Calculated properties

1. thermal ALD of WSi2 on Si-terminated tetragonal WSi2(112) from W(CH3)6, then SiH4, doses: 10 Pa for 2 s then 100 Pa for 10 s, with 5 s purges: a mean-field microkinetic model on RPBE//rev-vdW-DF2 (worse than guessing on published processes) (remark: this model missed its lab check; growth from the precursor alone may be false; the model has no sink for the precursor's carbon, so any that stays limits growth; saturation is unsure, as dense layers rebuild the surface; no growth of WSi2; that may be false, as this functional puts deposition too far uphill) net Si GPC at 100 °C 0.00 atoms/nm², net W GPC at 100 °C 0.00 atoms/nm², net Si GPC at 200 °C 0.00 atoms/nm², net W GPC at 200 °C 0.00 atoms/nm², net Si GPC at 300 °C 0.00 atoms/nm², net W GPC at 300 °C 0.00 atoms/nm²
2. thermal ALD of TaSi2 on Si-terminated TaSi2(10-12) using TaF5, SiCl4 and H2 in sequence, doses: 10 Pa for 2 s then 100 Pa for 10 s then 100 Pa for 10 s, with 5 s purges: a mean-field microkinetic model on optB88-vdW//rev-vdW-DF2 (worse than guessing on published processes) (remark: this model missed its lab check; some by-products' volatility is assumed; self-limited growth, off the film's composition) net Si GPC at 400 °C 0.15 atoms/nm², net Ta GPC at 400 °C 0.24 atoms/nm²
3. thermal ALD of TiSi2 on Si-terminated C49-TiSi2(021) (axes a < c < b) from TiCl4, then Si2Cl6, then H2, doses: 10 Pa for 2 s then 100 Pa for 10 s then 100 Pa for 10 s, with 5 s purges: a mean-field microkinetic model on r2SCAN+rVV10//rev-vdW-DF2 (worse than guessing on published processes) (remark: this model missed its lab check; no growth of TiSi2; that may be false, as this functional puts deposition too far uphill; not yet steady) net Si GPC at 300 °C -0.038 atoms/nm², net Ti GPC at 300 °C -0.019 atoms/nm²